Simulation summary

formula & space group & functional & result \\
\hline
Sr3Ca2Au & Immm & r²SCAN & (ρλ)_max (worst transport axis) 30.5 ×10⁻¹⁶ Ω m² \\
AuNbS3 & P21/m & r2SCAN+rVV10 & bulk/shear modulus ratio 2.77; longitudinal wave velocity 3.52 km/s; transverse sound velocity 1.74 km/s; mean sound speed 1.95 km/s; Debye temperature θ$_D$ 210 K; theoretical minimum κ$_L$ 0.51 W/mK \\
Mg$_2$NiSi & P6$_3$/mmc, hexagonal & r²SCAN & absorption cross section per unit volume of a small sphere in water from 400 to 700 nm 12 μm²/μm³; absorption cross section per unit volume of a small sphere in water from 700 to 1350 nm 6.0 μm²/μm³ \\
La2PuN4 & Pbam & r²SCAN & shortest Pu–N distance 1.97 Å; shortest La–N distance 2.46 Å \\
Hf$_3$Ti$_4$Sn$_2$ & C2/m, monoclinic & r²SCAN & mean Bader atomic volume of hafnium 20.9 Å³; mean Bader atomic volume of titanium 14.9 Å³; mean Bader atomic volume of tin 28.0 Å³ \\
CaTa$_4$N$_6$ & Cmcm, orthorhombic & HSE06 & computed electronic band gap E$_g$ with SOC included 0.00 eV \\
Y$_2$PdPt$_3$Al$_4$ & P$\bar{4}$m2, tetragonal & r²SCAN & L* value 81; CIE 1976 a* coordinate 2; b* 8; chroma in the CIE L*a*b* colour space 9 \\
La2O2(CN2) & P-3m1 & r2SCAN shifted to the HSE06 gap & optical absorption edge at 1 μm⁻¹ (direct transitions only) 5.22 eV; computed offset of the absorption onset above the band gap 0.15 eV; optical absorption edge at 10 μm⁻¹ (direct transitions only) 5.42 eV; direct absorption coefficient at 589 nm 0.00 per μm; ideal solar cell efficiency for a 0.5 μm thick absorber with direct absorption only 0.0 % \\